DFT (r2SCAN) run on CoMnSn4 (space group I422), 119Sn Mössbauer parameters finished: Sn Mössbauer isomer shift with respect to CaSnO3 or SnO2 = 2.18 mm/s, Mössbauer quadrupole splitting of tin = 0.87 mm/s, principal component of the electric field gradient at the tin site = -10.5 ×10²¹ V/m², asymmetry parameter of the electric field gradient at Sn = 0.11